Simulation summary

Crystal & Symmetry & Theory & Formation energy [eV per atom] \\
\hline
KHgAs & P6$_{3}$/mmc & HSEsol & -0.43 \\
NaAuF$_{2}$ & R$\bar{3}$m & HSE06 & -1.78 \\
SrHgTi$_{2}$O$_{6}$ & Immm & PBE & -2.49 \\
PbReO4F & P21 & r2SCAN+rVV10 & -1.92 \\